{"formula": "Ta₂NbN₃", "sg": "P6̄, no. 174", "xc": "MACE-MPA-0 (machine-learned potential)", "elastic stiffness constant C44 [GPa]": 96.02, "Voigt-Reuss-Hill Poisson ratio ν_VRH": 0.374, "aggregate compressional wave velocity V_P [km/s]": 6.388, "isotropic aggregate V_S [km/s]": 2.865, "Debye temperature from elastic constants [K]": 428.0}
{"formula": "TaNbC₂", "sg": "P3m1, no. 156", "xc": "GGA-PBE", "density ρ [g/cm³]": 9.352, "mean distance to the closest neighbouring atom [Å]": 2.148, "lattice constant a [Å]": 3.720, "unit-cell edge length c [Å]": 13.24}
{"formula": "RuWN₂", "sg": "R3̄m, no. 166", "xc": "PET-OMAD-S (machine-learned potential)", "bulk modulus B_0 [GPa]": 340}
{"formula": "PbHgTe₂", "sg": "P4̄m2, no. 115", "xc": "GGA-PBEsol", "volume [Å3/atom]": 40.4}
{"formula": "NiAuSn₈", "sg": "C222, no. 21", "xc": "r2SCAN meta-GGA", "volume [Å3/atom]": 24.0}
{"formula": "SnPtS4", "sg": "P3m1", "case": "-0.8% uniaxial strain along [11-20]", "xc": "PET-OMat-S+D3(BJ) (machine-learned potential)", "energy difference ΔE with respect to the unstrained lattice [meV per atom]": 0.576, "longitudinal stress in uniaxial tension (+) or compression (−) [GPa]": -1.137}
{"formula": "CuSnO2", "sg": "P4mm", "xc": "PBE+D3(BJ)", "bulk modulus B_0 [GPa]": 38}
{"formula": "rocksalt indium mononitride", "xc": "DFT-LDA", "Voigt-Reuss-Hill Poisson ratio ν_VRH": 0.248, "aggregate compressional wave velocity V_P [km/s]": 6.146, "isotropic aggregate V_S [km/s]": 3.557, "Debye temperature from elastic constants [K]": 507.4, "experiment": "InN (P63mc): Debye temperature = 660 K (298 K)"}